monoclinic HfO2(010) between W(110) electrodes, Hf atom (bonded to 5 O at 2.08 to 2.17 Å and 1 W at 3.18 Å; 4.3 Å from the defect's centre; 3.0 Å into the monoclinic HfO2(010) from the electrode's outer plane) at C on O's site (1.4 Å outside the electrode's outer plane) in a stack; r²SCAN (remark: one small model of the interface; atoms move off their sites); Bader partial charge q of hafnium (ground state) 2.38 e; electron gain Δn at the core-hole site (bands within ~1 eV of E_F) 0.70
Nb in Im-3m, Hf diffusion via vacancies, substituting for Nb, as a complex with a vacant Nb site; r²SCAN; Bader charge of Hf in the lowest-energy configuration 0.75 e; magnetic moment of Hf in the lowest-energy state 0 μB; ground-state relaxation volume -4.6 Å^3; closest Hf-Nb contact in the lowest-energy structure 2.89 Å